Calculated properties

r2SCAN gives Rb2Ca2SbBi (P4mm) (on the lattice of K2Ca2SbBi) a static dielectric constant κ of 9.9.
r²SCAN+D3(BJ) gives SrZrSi2O7 (C2) a static dielectric constant κ of 11.3.
PBEsol gives trigonal Bi₂CaO₆ (P-31m) (remark: doubtful) a static dielectric constant κ of 12.1.
PBEsol gives Ba2SiSe5 (Cm) (remark: doubtful) a static dielectric constant κ of 14.9.